With r2SCAN+rVV10, we obtain for orthorhombic AlC3Er3 (Pmma) a cell volume per atom of 17.0 A^3/atom.
With rev-vdW-DF2, we obtain for PtSbTe (P213) a cell volume per atom of 24.1 A^3/atom.
With r2SCAN meta-GGA, we obtain for NiCuAl (Cmcm) a cell volume per atom of 11.7 A^3/atom.
Calculations on rhombohedral Mg4S5Zn (R3m) with r2SCAN+rVV10 yield a cell volume per atom of 21.9 A^3/atom.
Calculations on monoclinic Hg2MgTe3 (Cc) with r2SCAN+rVV10 yield a cell volume per atom of 34.3 A^3/atom.
Calculations on orthorhombic Na2PdS2 (Cmc21) with HSE06+D3 yield a cell volume per atom of 18.6 A^3/atom.
With HSE06 hybrid DFT, we obtain for Mg6SeS5 (C2/m) a cell volume per atom of 18.0 A^3/atom.
With r2SCAN meta-GGA, we obtain for orthorhombic FeMn3Sc2 (Cmcm) a cell volume per atom of 16.0 A^3/atom.
Calculations on tetragonal NiRhSn4 (P4/mmm) with r2SCAN meta-GGA yield a cell volume per atom of 20.6 A^3/atom.
With r2SCAN+rVV10, we obtain for Al2Te3 (Cc) a cell volume per atom of 31.9 A^3/atom.
Calculations on trigonal Ga2O9V4 (P-3c1) with r2SCAN+rVV10 yield a cell volume per atom of 9.9 A^3/atom.
With r2SCAN meta-GGA, we obtain for KAlSi3O8 (P-1) a cell volume per atom of 14.0 A^3/atom.
Calculations on orthorhombic As2In2Rb3 (Immm) with r2SCAN+rVV10 yield a cell volume per atom of 35.8 A^3/atom.
Calculations on monoclinic O8Sr2Ti3 (C2/m) with r2SCAN+U yield a cell volume per atom of 13.4 A^3/atom.
Calculations on orthorhombic AsCuS2 (Pnma) with HSE06+D3 yield a cell volume per atom of 18.0 A^3/atom.
Calculations on orthorhombic Ca2Ni3Si5 (Ibam) with r2SCAN meta-GGA yield a cell volume per atom of 15.1 A^3/atom.